Computed values

tetragonal B2AsN (P-4m2) | r2SCAN | enthalpy of mixing ΔH_mix from the F-43m end members BN and BAs 758.8 meV atom⁻¹